Simulation summary

FeNi<sub>6</sub>Pd (P-6m2)
functional: r²SCAN
mean interband ε″ (800–2500 nm): 38

BaCuGaGe<sub>2</sub> (I-4m2)
functional: r²SCAN
mean interband ε″ (800–2500 nm): 31

Fe<sub>3</sub>Co<sub>5</sub> (Fmmm)
functional: r²SCAN
mean interband ε″ (800–2500 nm): 17

MgRuGa (I4mm)
functional: r²SCAN
mean interband ε″ (800–2500 nm): 17